Computed values

Crystal & Case & Functional & Remark & Result \\
\hline
Er-substituted polar orthorhombic Hf$_{0.5}$Zr$_{0.5}$O$_2$ with Er on 6.25% of cation sites and 1.56% of the O sites vacant to compensate it & (111) film under +2% biaxial strain, one quasirandom Hf$_{15}$Zr$_{15}$Er$_2$O$_{63}$ supercell, lowest of the unconstrained polarization-reversal paths found, 32 f.u. reversed & HSE06 on r²SCAN+rVV10 geometries & not checked against measurements & ΔE$_{sw}$ (switching barrier) 20.3 meV per formula unit \\
pristine copper (110) surface & recoil ejection of Cu from the surface, kick 50° from the outward normal at a random open azimuth to the outermost Cu atom with 7 Cu-Cu bonds to the surface, 0.72 nm² cell at 0 K, single trajectory after a 10.89 eV recoil & r²SCAN molecular dynamics & may be off, as the trajectory didn't conserve energy well & ΔE$_{pot}$(t = 134.02 fs) 4.11 eV; ΔE$_{pot}$(t = 173.85 fs) 4.34 eV \\
gas-phase proton-transfer reaction TaCl$_4$F + HF → TaCl$_3$F$_2$ + HCl & - & ωB97X-D3(BJ) & - & d(Ta–F) of the new bond in the first product 1.88 Å; Mayer bond order (MBO) of the newly formed Ta–F bond in the first product 1.06; first product's Hirshfeld charge on tantalum 0.74 e; length of the new hydrogen–chlorine bond in the second reaction product 1.28 Å; Mayer bond order between the newly bonded H and Cl atoms in the second product 0.99 \\
the gas-phase ligand exchange HfH3(CH3O) + SiH4 → HfH4 + SiH3OCH3 & - & transition-state theory with Eckart tunneling on CCSD(T)//ωB97X-D3(BJ) & not checked against measurements; in ωB97M-V at 300 °C it's limited by the products' separation, so only an upper bound; its basis overbinds saddles with such heavy atoms, so the barrier is probably too low & log10 rate constant (cm3 molecule-1 s-1, 100 °C, high-P limit) -30.0; log10 rate constant (cm3 molecule-1 s-1, 200 °C, high-P limit) -25.5; log10 rate constant (cm3 molecule-1 s-1, 300 °C, high-P limit) -22.6; log10 rate constant (cm3 molecule-1 s-1, 400 °C, high-P limit) -20.5 \\
gas-phase reaction Mo(Me-amd)3 + NH3 → Mo(NH2)(Me-amd)2 + HMe-amd & Me-amd: N,N'-dimethylacetamidinato & ωB97M-V//PBE0-D3(BJ) & not checked against measurements; the saddle lies below the separated products; the reactants first form a complex; the barrier from the reactants' complex may be much higher & ΔG^‡ at 298 K, 1 bar for one step, referenced to isolated reactants 33 kJ mol⁻¹; ΔG^‡ at 500 K, 1 bar for one step, referenced to isolated reactants 64 kJ mol⁻¹; ΔG^‡ at 700 K, 1 bar for one step, referenced to isolated reactants 95 kJ mol⁻¹ \\
As_Ga near the Al$_2$O$_3$/In$_{0.5}$Ga$_{0.5}$As(110) interface & depth 9.1 Å in In$_{0.5}$Ga$_{0.5}$As from interface 2, the lower (110) In$_{0.5}$Ga$_{0.5}$As face in contact with Al$_2$O$_3$, bonded to 4 As & TASK & one site in one model; the same calculation in HSE06 missed its lab check & E$_t$ − E$_v$ (+2/+1), In$_{0.5}$Ga$_{0.5}$As 0.10 eV; E$_t$ − E$_v$ (+1/0), In$_{0.5}$Ga$_{0.5}$As 0.51 eV \\
gas-phase dissociative electron attachment e⁻ + IrCp(OH2) → Ir(OH2)⁻ (as loosely held pieces) + Cp & - & CCSD(T)//ωB97X-D3(BJ) & not checked against measurements; a ground state's spin is unsure & thermochemical reaction threshold ΔE(0 K) 1.79 eV \\
monoclinic zirconium oxide & Zr$_\text{i}$ defect, μ$_{tot}$(q = 0) = 0 μB, μ$_{tot}$(q = -1) = 1 μB, q = 0 in a metastable atomic configuration & hybrid DFT (HSE06) & one vibration describes it poorly; such values missed their lab check & Huang–Rhys factor on the q = 0 potential energy surface, starting from the q = -1 structure 32; effective phonon energy ħΩ in charge state 0, along the 0/-1 configuration coordinate 14 meV; effective phonon energy ħΩ in charge state -1, along the 0/-1 configuration coordinate 21 meV \\